Simulation summary

According to PBE, Cd₂SeTe in P3m1 (biaxial ε∥ = +1.6%, (0001) plane) (remark: doubtful: the gap is so narrow that the bands may be inverted) has a me* of 0.04 m_0.